Simulation summary

Q: What does r²SCAN+D3(BJ) give for K3Lu3Se2S4 (C2/m)?
A: The E_f is -2.1 eV/atom.